We ran revPBE on the (11-20) AgAl<sub>6</sub> surface (space group R-3) (3.8 Å thick) (remark: doubtful: it includes the strain energy of another functional's geometry) and found that its E<sub>surf</sub> is 0.76 J m-2.